First-principles data

Task: estimate the rev-vdW-DF2//r2SCAN+rVV10 result for the etch step (*Si)(*SiH)SiF2 + H2O(g) → (*Si)SiF2(OH) + *SiH2 (H2O breaking the Si-Si chain bond; once the site has reacted with 1 HF) on Si(110) whose top-layer Si atoms each carry one H (1.25 nm² cell) (remark: not checked against measurements).
Answer: ΔE_ads before reaction (negative if bound) -0.20 eV, energy change from the separated reactants to the product -0.07 eV and reaction energy ΔE = E(product) − E(separated reactants), most favorable site found -0.33 eV

Task: estimate the ωB97M-V//r2SCAN+rVV10 result for the reaction O-H* + Si2Cl6 → O-Si(SiCl3)Cl2* + HCl (first ligand exchange; SiCl3 = trichlorosilyl) on silanol-terminated SiO2(101) in the α-cristobalite structure, α_OH = 4.9 OH/nm² (single silanols only) (1.63 nm² cell) (remark: not checked against measurements).
Answer: adsorption energy of the reactant before it reacts (negative values mean binding) -0.66 eV, reaction energy after desorption of the gaseous product, relative to the separated reactants -0.64 eV, pre-desorption reaction energy, from separated reactants to adsorbed products -0.83 eV and product desorption energy 0.19 eV